a-InGaZnO4 at a low density of 5.53 g/cm³, O atom (bonded to 3 In and 1 Ga; 2.72 Å from the defect) at an O vacancy (charge +2; the missing O was bonded to 2 Ga and 3 Zn; nearest metals Zn at 2.1 Å, Ga at 2.2 Å, Zn at 2.4 Å, Zn at 2.4 Å and Ga at 2.8 Å) by HSE06 on r2SCAN geometries (remark: such values missed their lab check; a learned potential made the glass; includes a lasting rearrangement of the glass) -> C_Q(¹⁷O) -3.10 MHz
F-terminated α-Al2O3(0001) (10.2 F/nm²), reaction Al* + F* + H2(g) → AlH* + HF(g) at a top Al atom (originally bonded to 3 F and 3 O), after surface restructuring, in a cell of 1.37 nm² by RPBE//r2SCAN+rVV10 (remark: not checked against measurements; a state may be metastable; the starting site has a lower form; the surface has many rebuilt forms, and lower ones may exist) -> energy change on ligand uptake 1.53 eV
Sb single atom on pristine GaS monolayer, free-standing by HSE06+rVV10 on r2SCAN+rVV10 geometries (remark: not checked against measurements; assumes that the spin changes freely) -> energy barrier for passing through the monolayer from the landing site 2.52 eV
SeI⁻ + H dissociation channel of isolated SeHI⁻ by ωB97M-V//ωB97X-D3(BJ) (remark: not checked against measurements) -> ΔE of dissociation at 0 K 2.41 eV
HCl/InP(110) (8.2 molecules nm⁻² adsorbed on the clean surface), 1.47 nm² supercell by r2SCAN+rVV10 (remark: a rebuilt layer, which a real surface needn't reach; from a provisional projection) -> bond-averaged ICOHP before surface treatment for the retained back bonds to phosphorus of a raised surface indium atom binding 2 added Cl -5.07 eV, average ICOHP of the intact In–P back bonds after modification for a lifted surface In atom bonded to 2 added Cl -4.52 eV
O diffusion in bulk fcc Cu by r2SCAN (remark: this method missed its lab check) -> Q (formation + migration) 0.59 eV
CH3Cl/NiAl(110) with mixed Al/Ni termination by detailed balance with unit sticking on optB88-vdW//rev-vdW-DF2 (remark: the same calculation in rev-vdW-DF2 missed its lab check on binding energies) -> log10(k_des/s⁻¹) at 200 °C 11.1, log10(k_des/s⁻¹) at 300 °C 11.6, log10(k_des/s⁻¹) at 400 °C 11.9
aqueous cleavage of the Si-O bond of Si(OH)-O at a corner of the prism Si6O9, on the edge between its two triangles, whose other corners bear H (a cluster model of SiO2) by HF2⁻, extra explicit waters: 3, etchant: 1 M, mechanism: associative by ωB97M-V/SMD//B3LYP-D4 (remark: this method missed its lab check) -> ΔE_el(separated reactants → product complex) -56.9 kJ mol⁻¹
reaction of adsorbed Al(CH3CH(CH2)CH3)2 with adsorbed ScCl3 to give adsorbed Al(CH3CH(CH2)CH3)2Cl and ScCl2 on the Al/Sc-terminated (111) surface of Al3Sc by optB88-vdW//rev-vdW-DF2 (remark: the same calculation in rev-vdW-DF2 missed its lab check) -> ΔE‡ from the separately adsorbed reactants 1.07 eV
gas-phase reaction P(iBu)3 → PH(iBu)2 + Me2C=CH2 by transition-state theory on ωB97M(2)//PBE0-D3(BJ) (remark: not checked against measurements) -> log10 k_uni (s⁻¹) in the high-pressure limit at 200 °C -21.3, log10 k_uni (s⁻¹) in the high-pressure limit at 300 °C -15.1, log10 k_uni (s⁻¹) in the high-pressure limit at 400 °C -10.8
gaseous FeI2(CO)2⁻, quartet, anion of: dicarbonyldiiodoiron by ωB97X-D3(BJ) -> zero-point vibrational energy 0.429 eV, harmonic frequency of the softest vibrational mode 32 cm^-1, highest normal-mode frequency (harmonic) 2136 cm^-1
Si(111), with one Cl on each top Si atom, band of the Si-Cl stretch of Cl bonded to Si (mixed with the motion of the slab's own bonds; one mode per cell), 1.2 nm² cell by PBEsol -> ω_harm 572 cm^-1
SnPdY (No. 62), r²SCAN geometry, b < a < c setting by r2SCAN -> Sharvin conductance per unit area through the (001) plane 0.321 ×10¹⁵ S/m², Sharvin conductance per unit area through the (100) plane 0.383 ×10¹⁵ S/m², Sharvin conductance per unit area through the (010) plane 0.475 ×10¹⁵ S/m², Sharvin conductance per unit area through the (110) plane 0.446 ×10¹⁵ S/m², Sharvin conductance per unit area through the (101) plane 0.365 ×10¹⁵ S/m², Sharvin conductance per unit area through the (011) plane 0.446 ×10¹⁵ S/m²
Ge-I, Se substitutional by HSE06 (remark: a further charge may be stable; a charge may not be stable; this method missed its lab check) -> most positive stable charge state 2 e
non-crystalline Ga-Zn oxide of metal composition Ga:Zn = 2:1, Ga atom (neighbours O at 1.82, 1.85, 1.86 and 1.86 Å; nearest metal Zn at 2.93 Å), melt-quench model no. 1, without defects by HSE06 ΔSCF on r2SCAN geometries (remark: not checked against measurements; a learned potential made the glass) -> ΔBE(Ga 2p) relative to the Ga mean in the defect-free film -0.50 eV
a free-standing (0001) film of 9 cation layers cut from layered hexagonal (P63/mmc) AlN, indexed on a 3.3 × 3.3 × 4.1 Å cell, bare by r2SCAN+rVV10 (remark: not checked against measurements) -> tensile surface stress along the 3.29 Å in-plane lattice vector (compression negative) 4.58 N/m, τ_⊥ (surface stress normal to the 3.29 Å cell edge, tension positive) 4.58 N/m, magnitude of the shear component of the surface stress along the 3.29 Å axis 0.00 N/m
initially bare anatase TiO2(101), after replacing 5.2 O per nm² by 2 Br each, reaction O(surface) + Br2(g) → 2 Br(surface) + 1/2 O2(g), 1.16 nm² cell by rev-vdW-DF2//r2SCAN+rVV10 (remark: not checked against measurements; a rebuilt layer, which a real surface needn't reach) -> mean differential reaction energy over the range from zero to this coverage 1.03 eV
Ti(CH3C(CH2)CH3)Br3 adsorbed on Al-terminated γ-TiAl(110) by rev-vdW-DF2 (remark: some starts fell apart, so it may be short-lived) -> q_ads (Bader) -2.25 e, Δφ on adsorption at 1.37 nm² per adsorbate 0.24 eV, top harmonic vibrational frequency of the adsorbed species 3005 cm^-1
amorphous GeS2, reaction Ge-S + HF → Ge-F + H-S of one molecule with one Ge-S bond, at one 2.25 Å bond picked for a low transition state, with the attacked Ge bonded to 4 S, and the leaving S to 2 Ge at an angle of 104° to the bond by transition-state theory on r2SCAN+rVV10 (remark: not checked against measurements; a learned potential made the glass; other bonds change too; the highest of 2 saddles; rough, as the saddle's unstable mode wasn't resolved; a higher saddle may lie on the way; no tunnelling or back reaction) -> log10 prefactor (s⁻¹, incl. ZPE term, 25 °C) 12.5, intrinsic rate constant at 400 °C with the molecule in place at the bond (log10 of the value in s⁻¹) 11.1, log10 prefactor (s⁻¹, incl. ZPE term, 400 °C) 12.5, intrinsic rate constant at 900 °C with the molecule in place at the bond (log10 of the value in s⁻¹) 11.7, log10 prefactor (s⁻¹, incl. ZPE term, 900 °C) 12.5
the reaction Ru(CH2C(CH)CH2)* → Ru* + CH2C(CH)CH2* on Ru(10-11) by rev-vdW-DF2 (remark: this method puts whole depositions too far uphill) -> ΔE of reaction with adsorbates at infinite separation 0.05 eV
a-SiO2 (4.1 Si-CH3/nm²), etch step (*O)3Si(CH3) + HF(g) + HF(g) → (*O)3SiF + CH4(g) + HF(g) (HF replacing CH3, with a second HF as the proton's relay), scission of the 1.85 Å bond at the Si with starting bonds Si-O 1.62, 1.64, 1.67 Å and Si-C 1.85 Å, in-plane cell area 1.45 nm² by HSE06-D3(BJ)//r2SCAN+rVV10 with a CCSD(T) cluster correction (remark: not checked against measurements; one patch of a glass that a learned potential made; one site of one small amorphous model) -> co-adsorption energy of the two reactant molecules (negative if bound) -0.77 eV
SiBr4-adsorbed hydroxylated m-HfO2 (-111) surface, 2.3 bridging and 2.3 terminal OH groups/nm², molecular adsorbate, areal density 0.76 nm⁻² by r2SCAN+rVV10 (remark: not checked against measurements; partly dissociated, with a bond stretched by over 18%; distant slab atoms move, so it may depend on the cell's size; at best metastable, as a reacted form is lower in r2SCAN+rVV10) -> binding energy to the surface (negative if bound) -1.75 eV
monoclinic (P21/c) ZrO2 with Lu on 6.25% of the cation sites and compensating vacancies on 1.56% of the O sites, stress-free, one quasi-random Zr30Lu2O63 cell by PBEsol (remark: not checked against measurements) -> E − E_Pca2_1 -47.1 meV per formula unit
ZrCuSiP (P4/nmm), r2SCAN structure by r2SCAN + SOC + Boltzmann transport with a constant mean free path (remark: the same calculation in r2SCAN missed its lab check; so anisotropic that a polycrystal's value can lie far from the mean) -> apparent carrier concentration from the magnitude of the mean Hall coefficient at 295 K 0.745 ×10²² cm⁻³, μ_H/λ at 295 K (mean free path λ in nm) 2.62 cm2/V·s
threefold-coordinated C atom (Si_3≡C•) near the interface of SiO2 on polar 4H-SiC faces, 0.8 Å into the 4H-SiC from interface 2, the C face, (000-1), of 4H-SiC against SiO2, total charge 0, reaction: C-H → bare C + H on a nearby anion by RPBE (remark: one path at one site in one model; the same calculation in HSE06 missed its lab check) -> activation barrier in the forward direction 2.71 eV, barrier height for the reverse reaction 0.42 eV, E_FS − E_IS 2.29 eV
coincidence interface of Ru(0001) with Ti-terminated TiN(111), commensurate 16:13 interface supercell, rotated 13.9°, TiN strained 0.3%/0.3% by PBEsol (remark: not checked against measurements; an idealized interface) -> cleavage energy within the Ru, with the interfacial Ru layer remaining attached 5.46 J/m²
gas-phase reaction e + GeH3(NCO) → GeH2(NCO) + H⁺ + 2e by ωB97M-V//ωB97X-D3(BJ) (remark: not checked against measurements) -> 0 K thermochemical limit for the reaction 16.94 eV
gaseous MoMe2, name: dimethylmolybdenum by ωB97M-V//ωB97X-D3(BJ) (remark: a ground state's spin is unsure) -> Mo 4d character of the added electron's orbital in the geometry-optimised anion 48 %, Mo 5s character of the added electron's orbital in the geometry-optimised anion 47 %, root-mean-square orbital radius r_rms of the excess electron (relaxed anion) 1.8 angstrom
MnP-type NiSi(010) / one sheet of h-BN / MnP-type NiSi(010) junction, bottom first, surface-cell ratio 3:16:3, strained no more than 2%, each crystal rotated 10° then 10° from the previous one measured between close-packed rows, zigzag rows of the sheet by PBEsol + Landauer transport (remark: the same calculation in r2SCAN missed its lab check on sharp joins of pure metals; an idealized interface; a layer is distorted or partly rebuilt; a lower structure may exist) -> specific resistance 24.5 fΩ m², mean electron reflection probability 93.5 %, areal Landauer conductance 0.03819 ×10¹⁵ S/m²
gaseous Al(CH3CH(CH3)O)(C2H5)2 by PBE0-D3(BJ) -> electric dipole moment 0.95 D, HOMO energy (E_HOMO) -6.96 eV, calculated E_LUMO − E_HOMO 6.54 eV, zero-point vibrational energy (ZPVE) 597.1 kJ mol⁻¹, standard-state entropy at 298 K 491 J/(mol K)
tetragonal (P42/nmc) HfO2 with Y on 6.25% of the cation sites and compensating vacancies on 1.56% of the O sites, clamped to the polar phase's (111) plane at +2% biaxial strain, in its own lowest orientation, one quasi-random Hf30Y2O63 cell by r2SCAN+rVV10 (remark: not checked against measurements; the tetragonal cell is distorted, and is tetragonal only on average) -> shortest pseudocubic lattice parameter 5.092 angstrom, intermediate pseudo-cubic cell parameter 5.105 angstrom, largest of the three pseudocubic cell lengths 5.204 angstrom
parallel bilayer of CdI2-type PbCl2 on InSe in AbbA CaB stacking, stacking sequence read from the bottom up, capital letters denote anions, lattice-matched by strain by HSE06-D3(BJ) on r2SCAN+rVV10 geometries (remark: not checked against measurements) -> potential step ΔV (upper minus lower vacuum) 25.2 mV